DFT results

[PBE0-D3(BJ)] gas-phase reaction Ba(NMe2)2 → BaH(NMe2) + MeN=CH2: transition-state imaginary wavenumber (magnitude) = 121 1/cm, length of the C-H bond being cleaved at the first-order saddle point = 2.726 angstrom, length of the Ba-N bond being cleaved at the first-order saddle point = 2.776 angstrom, R_TS(Ba-H) for bond formation = 2.334 angstrom
[RPBE-D3//r2SCAN+rVV10] CH2-adsorbed hydroxylated m-HfO2 (-111) surface, 2.3 bridging and 2.3 terminal OH groups/nm², coverage 0.76 per nm², intact (remark: not checked against measurements; at best metastable, as a reacted form is lower in r2SCAN+rVV10; a bond of the surface opens): E_ads (negative for stable adsorption) = -2.61 eV
[r2SCAN] wz-AlN:Mg,Ti with 16.7% Mg and 16.7% Ti as percentages of all cation sites, (0001) film at +3% biaxial strain, one quasi-random Al32Mg8Ti8N48 cell, single domain (remark: not checked against measurements): piezoelectric coefficient e31 = -0.43 C/m², piezoelectric coefficient e15 = -0.03 C/m², thin-film piezoelectric stress constant e31,f (clamped) = -2.57 C/m²
[ωB97M-V//ωB97X-D3(BJ)] gas-phase dissociative ionization e⁻ + Ru(allyl)I(CO) → RuI(CO) + allyl⁺ + 2 e⁻ (remark: not checked against measurements; a ground state's spin is unsure): 0 K thermochemical limit for the reaction = 11.17 eV
[r2SCAN+rVV10//rev-vdW-DF2] the reaction SiH2I* → SiHI* + H* on Si/Ti-terminated C54-TiSi2(131) (axes a < b < c) (remark: not checked against measurements): ΔE_rxn (species adsorbed separately) = -0.37 eV
[RPBE on rescaled r2SCAN geometries] purple plague in #225, C bound to the Al vacancy (remark: not checked against measurements): log₁₀ c_v for 50% C trapping at 100 °C (c_v in vacancies per host atom) = -16.7, log₁₀ c_v for 50% C trapping at 400 °C (c_v in vacancies per host atom) = -9.7, log₁₀ c_v for 50% C trapping at 800 °C (c_v in vacancies per host atom) = -6.5
[LAK on r2SCAN geometries] amorphous In-Zn-O with In:Zn = 1:2, Zn atom (bonded to 4 O; 3.35 Å from the defect) at an O vacancy (charge +2; the missing O was bonded to 2 In and 2 Zn; nearest metals In at 2.2 Å, Zn at 2.3 Å, Zn at 2.4 Å, In at 2.6 Å and Zn at 3.4 Å) (remark: such values missed their lab check; a learned potential made the glass; includes a lasting rearrangement of the glass): ⁶⁷Zn quadrupole coupling C_Q (eQV_zz/h) = 24.1 MHz
[PBEsol] Ce-doped antipolar orthorhombic Pbca ZrO2 with 6.25% of the cation sites occupied by Ce, clamped to the polar phase's (001) plane at +1% biaxial strain, in its own lowest orientation, one quasi-random Zr30Ce2O64 cell (remark: not checked against measurements): smallest pseudocubic lattice constant = 5.011 angstrom, second-longest pseudocubic lattice parameter = 5.128 angstrom, largest pseudocubic lattice parameter = 5.326 angstrom
[HSE06] wz-ZnO:Na,Ga with 25% Na and 25% Ga as percentages of all cation sites, stress-free, one quasi-random Zn24Na12Ga12O48 cell (remark: not checked against measurements): cell length a = 3.324 angstrom, unit-cell edge c = 5.265 angstrom
[HSE06] hcp sodium, r2SCAN structure: (ρ₀λ)_a, constant mean free path = 14.3 ×10⁻¹⁶ Ω m², ρ₀λ product along c (constant mean free path approximation) = 14.3 ×10⁻¹⁶ Ω m², ρ_0λ from the directionally averaged conductivity in the constant-mean-free-path approximation = 14.3 ×10⁻¹⁶ Ω m²
[CCSD(T)-corrected RPA+rSE//r2SCAN+rVV10] AlMe2Cl adsorbed on amorphous Si3N4 with 4.3 F and 4.3 NH per nm², coverage 0.86 per nm², intact (remark: not checked against measurements; one small patch, and a learned potential made the glass; counts from the monomer, though the vapour can be largely dimers; the surface is metastable, as it has a lower form): E_ads (negative for stable adsorption) = -1.24 eV
[r2SCAN + spin-orbit coupling] Ca2Cu2Ga in #71, r2SCAN structure, axes a < b < c: ⟨v_F⟩ = 6.66 ×10⁵ m/s
[PBEsol] bcc Mo(110)/TaN(111)/bcc Mo(110) junction with 3 atomic layers of Ta-terminated rock-salt TaN, listed from the bottom up, matched at 6:5:6 surface cells, strained by up to 0.9%, each crystal's close-packed rows turned from the last one's by 19° then 19° (remark: the same calculation in r2SCAN missed its lab check; an idealized interface): work of adhesion between the TaN and the upper Mo = 5.36 J/m2
[rev-vdW-DF2//r2SCAN+rVV10] Si(100)-(2×1):H with one H per dimer atom, etch step (*Si)2(*SiH)SiF + HF(g) → (*Si)2SiF2 + *SiH2 (HF breaking the Si-Si dimer bond; doped with P; P in place of a subsurface Si, two bonds from the site), 1.18 nm² cell (remark: not checked against measurements; a state is metallic, and so sensitive to the k-mesh): pre-reaction adsorption energy (negative = favorable) = -0.35 eV
[PBEsol on rescaled r2SCAN geometries] tungsten in #229, isolated [110] nanowire with a diameter of 0.8 nm, made, 14 atoms per repeat, 300 K, current along the wire (remark: not checked against measurements; functionals differ widely on its moments; the k-mesh may miscount a channel): ballistic conductance at E − E_F = -0.2 eV = 8.39 G₀, ballistic conductance at E − E_F = -0.1 eV = 7.41 G₀, ballistic conductance at E − E_F = +0.1 eV = 5.23 G₀, ballistic conductance at E − E_F = +0.2 eV = 6.43 G₀
[transition-state theory on rev-vdW-DF2//r2SCAN+rVV10] methylated amorphous SiO2 (a model of SiOCH), with 2.8 Si-CH3 and 1.4 OH per nm², reaction O-H* + IMe → O* and (IMe·H)* (IMe = 1,3-dimethylimidazol-2-ylidene), 1.45 nm² cell, gas at 10 Pa (remark: this method missed its lab check on sticking probabilities; one patch of a glass that a learned potential made; the slab may have a lower form): log10(k_−1/s⁻¹) for the reverse step at 250 °C = 12.5, log10 of the site-normalized forward reaction rate in s⁻¹ at 250 °C, treating the reaction as irreversible = 4.4
[HSE06-D3(BJ)//r2SCAN+rVV10] clean GaN(10-10) with its in-plane lattice constants changed by +3.0%, neutral Si atom on Ga's site, 1.40 nm² cell (remark: r2SCAN+rVV10 missed its lab check; its electronic state is in doubt; may include the trapping of the dopant's carrier): ΔE_seg from layer 6 to the surface layer, negative when the atom prefers the surface layer = -0.23 eV, E_seg(6→2), negative = favourable = -1.05 eV, segregation energy from the sixth atomic layer to the third atomic layer, negative if favourable = -0.16 eV, E_seg(6→4), negative = favourable = -0.22 eV
[RPBE//rev-vdW-DF2] reaction SiFI2* → SiFI* + I* on Ru/Si-terminated CsCl-type RuSi(110) (remark: not checked against measurements): ΔE_rxn (species adsorbed separately) = -0.05 eV
[PBE0-D3(BJ)//ωB97X-D3(BJ)] gaseous NtBu, name: tert-butylnitrene (remark: not checked against measurements): vertical ionisation energy (VIE) = 10.05 eV, adiabatic ionization energy (AIE) including structural rearrangement of the cation = 5.92 eV, vertical electron affinity = 0.02 eV, anion VDE = 0.26 eV
[RPBE//rev-vdW-DF2] splitting of surface-bound AlF into adsorbed aluminum and fluorine atoms on Ru(0001) (remark: this method puts whole depositions too far uphill): ΔE_rxn (species adsorbed separately) = 1.92 eV
[r2SCAN-D4//ωB97X-D3(BJ)] F⁻ formation via the gas-phase ion-pair process BiF + e → F⁻ + Bi⁺ + e (remark: not checked against measurements; an atom's spin-orbit lowering may be too small): 0 K thermochemical limit for the reaction = 8.18 eV
[optB88-vdW//rev-vdW-DF2] cyclopentadienyl adsorbates on molybdenum (111), 1.55 nm² cell (remark: not checked against measurements; at best metastable in rev-vdW-DF2; a forced packing, past saturation): adsorbate formation energy averaged over the layer, 5.8 nm⁻², with chemical potentials set by CH4(g) and H2(g) = 5.27 eV
[ωB97M-V//PBE0-D3(BJ)] gas-phase reaction Hf(NCO)(OMe)3 → Hf(OMe)3 + NCO (remark: not checked against measurements): bond dissociation energy at 298 K (as an enthalpy) = 527.0 kJ/mol, Gibbs free energy change of the reaction at 298 K and 1 bar = 467 kJ/mol, Gibbs free energy change of the reaction at 500 K and 1 bar = 423 kJ/mol, Gibbs free energy change of the reaction at 700 K and 1 bar = 380 kJ/mol
[r2SCAN] amorphous In-Ga-Zn oxide (In:Ga:Zn = 5:1:6), O atom (bonded to 3 In and 1 Zn; 2.61 Å from the defect) at an O vacancy holding one H (charge -1; as H on metal; the missing O was bonded to 2 In and 2 Zn; nearest metals In at 1.6 Å, In at 1.9 Å, In at 2.5 Å, Zn at 2.5 Å and Zn at 2.8 Å) (remark: such values missed their lab check; a learned potential made the glass; it may ionize in a larger cell; metals trap two of the electrons, and in HSE06 such forms are almost never as stable as charge +1; includes a lasting rearrangement of the glass): C_Q(¹⁷O) = 2.79 MHz, electric field gradient asymmetry parameter = 0.41